{"compound": "(111)-oriented SrBi3 surface", "space_group": "Pm-3m", "system": "t_film = 8.6 Å", "method": "SevenNet-0 (machine-learned potential)", "surface energy [J/m²]": 0.23}
{"compound": "(110)-oriented cubic TiC surface", "system": "t_film = 15.3 Å", "method": "DFT-LDA", "work function [eV]": 4.27, "experimental value": "work function = 3.7 eV ((110) face)"}
{"compound": "Rb3CsCl3I", "space_group": "Pm-3m", "system": "Se substituting for I, 1 in 4", "method": "DFT (PBE)", "computed widest gap near the Fermi level [eV]": 3.617, "computed gap between filled and empty levels [eV]": 0.000}
{"compound": "cubic SrHfO3", "method": "HSE06 hybrid DFT", "computed widest gap near the Fermi level [eV]": 5.197, "computed gap between filled and empty levels [eV]": 5.197, "experimental value": "band gap = 6.1 eV (cubic perovskite)"}
{"compound": "TiNiSi4", "space_group": "P4/mmm", "method": "r2SCAN meta-GGA", "volume [Å³ per atom]": 14.6}
{"compound": "HfPt2S6", "space_group": "C2/m", "system": "sheet, 1 layer", "method": "r2SCAN+rVV10", "electron affinity [eV]": 4.87}
{"compound": "(100)-oriented W3Ge2Si4 surface", "space_group": "C2/m", "system": "t_film = 4.0 Å", "method": "DFT (PBE)", "surface energy [J/m²]": 1.96}
{"compound": "BiSbTe3", "space_group": "R3m", "system": "freestanding sheet, 1L", "method": "PET-OMAD-S+D3(BJ) (machine-learned potential)", "cleavage energy [J/m²]": 0.75}
{"compound": "(11-20)-oriented ordered AlP0.5Sb0.5 surface", "space_group": "R3m", "system": "t_film = 4.1 Å", "method": "WC", "remark": "doubtful: it includes the strain energy of another functional's geometry", "surface energy [J/m²]": 0.55}
{"compound": "Pt3Se4Te2", "space_group": "P3m1", "method": "r2SCAN meta-GGA", "density of states within about 0.2 eV of the Fermi level [states/eV per atom]": 0.286}
{"compound": "WCrO6", "space_group": "P4cc", "method": "r2SCAN meta-GGA", "remark": "doubtful: it includes the strain energy of another functional's geometry", "formation energy [eV per atom]": -1.80}
{"compound": "(010)-oriented ordered NiGe0.5Si0.5 surface", "space_group": "P21/m", "system": "t_film = 3.4 Å", "method": "DFT (PBE)", "work function [eV]": 4.56}
{"compound": "rhombohedral Bi", "space_group": "R-3m", "system": "(0001) surface, 3.9 Å film", "method": "DFT (PBE)", "remark": "doubtful: it includes the strain energy of another functional's geometry", "surface energy [J/m²]": 0.14, "experimental value": "Bi (phase not stated): mean surface energy = 0.55 J/m² (523 K)"}
{"compound": "(010)-oriented ordered W0.5Mo0.5 surface", "space_group": "Cmmm", "system": "t_film = 9.0 Å", "method": "DFT-LDA", "work function [eV]": 4.65}
{"compound": "InTe", "system": "(110) film, about 11 Å thick", "method": "DFT (PBE)", "remark": "doubtful", "density of states within about 0.2 eV of the Fermi level [states/eV per atom]": 0.498}
{"compound": "Al4BSb5", "space_group": "Imm2", "method": "DFT (PBEsol)", "remark": "without LO-TO splitting", "highest zone-center phonon [cm⁻¹]": 532}